MgNa4Si2Se6 in C2, #5, uniaxial strain ∥ [100]: -3%, transverse dimensions constant | DFT (r2SCAN) (remark: doubtful) | hole mass (harmonic mean over directions): 1.333 m_e